* BCSc2Ta [C2]: rev-vdW-DF2 (remark: doubtful: it includes the strain energy of another functional's geometry) alloy formation enthalpy from the C2/c parent compounds Sc2TaC2 and Sc2TaB2 -4.888 meV atom⁻¹